the reactant complex of the gas-phase protolysis Cu(iPr-amd) + (CH3)3CNH2 → Cu((CH3)3CNH) + HiPr-amd, singlet; HiPr-amd: N,N'-diisopropylacetamidine, iPr-amd: N,N'-diisopropylacetamidinate by ωB97X-D3(BJ) => molar entropy at 298 K and 1 bar referenced to the isolated reactants -190.5 J/(mol K), Hirshfeld partial charge summed over the first reactant's atoms -0.18 e